DFT results

| Formula | Symmetry | Case | Functional | Remark | Equilibrium activation energy for diffusion by the Ni vacancy mechanism, relative to its most stable site (Ni-rich limit) [eV] | Equilibrium E_a for Ni-vacancy-assisted diffusion from the ground-state site, Si-rich [eV] |
|---|---|---|---|---|---|---|
| Ni2Si | Pnma | Mo impurity, chemical-potential range limited by precipitation of the pure elements or by vacancies forming spontaneously, without other compounds as competing phases | PBEsol on r2SCAN geometries | the same calculation in r2SCAN missed its lab check | 2.92 | 1.98 |